With PET-OMat-S (machine-learned potential), we obtain for ScMn2Al5 in I4/mmm, no. 139 (-0.8% (001) biaxial strain) a volume of 15.1 Å³/atom.